Computed values

formula  symmetry  case  theory  remark  E$_{form}$ [eV]
Hf3CN2  I4/mmm  neutral O interstitial, 30-atom cell, from the pure elements  r2SCAN+D3(BJ)  -  0.06
ilmenite-type LiTaO$_3$  -  neutral Ta vacancy, 40-site supercell, all Δμ = 0 relative to the elemental phases  PBE  -  16.85
In$_4$Ga$_2$P$_3$As$_3$  Cm  neutral Ga-on-In antisite (site 4 of 4), 36-site supercell, all Δμ = 0 relative to the elemental phases  r2SCAN+D4  doubtful: it includes the strain energy of another functional's geometry  -0.20
Pb$_2$Sn$_4$S$_3$Se$_3$  Pm  neutral S-on-Sn antisite (site 4 of 4), 24-site supercell, all Δμ = 0 relative to the elemental phases  RPBE  doubtful: it includes the strain energy of another functional's geometry  2.51
α-Si$_3$N$_4$  -  neutral N self-interstitial, N-rich limit, 28-atom supercell  PBEsol+D3  -  4.25
Cd$_5$SSe$_4$  Imm2  neutral S-on-Se antisite (site 2 of 2), 30-site supercell, all Δμ = 0 relative to the elemental phases  r2SCAN+D3(BJ)-ATM  doubtful: it includes the strain energy of another functional's geometry  -0.16
lautite (CuAsS)  Pnma  neutral As vacancy, 24-atom cell, from the pure elements  revTPSS  doubtful: it includes the strain energy of another functional's geometry  1.15
Ru$_3$Sb  Pm-3m  neutral Ru-on-Sb antisite, Sb-rich limit, 32-atom supercell  MACE-MPA-0 (machine-learned potential)  -  -0.84
Ti$_4$Co$_7$Ge$_6$  Im-3m  neutral Co-on-Ti antisite, 34-site supercell, all Δμ = 0 relative to the elemental phases  PBE  -  2.19
Ba$_2$ZrTiO$_6$  P4mm  neutral O self-interstitial, 30-site supercell, all Δμ = 0 relative to the elemental phases  MACE-MPA-0+D3(BJ) (machine-learned potential)  -  1.33
Bi$_3$Te$_2$Se  P3m1  neutral Bi vacancy (site 3 of 6), 36-site supercell, all Δμ = 0 relative to the elemental phases  MACE-MPA-0+D3(BJ) (machine-learned potential)  -  1.42
Cd2Zn3S4Se  Cm  neutral Cd vacancy (site 2 of 2), 30-atom cell, from the pure elements  vdW-DF  doubtful: it includes the strain energy of another functional's geometry  3.19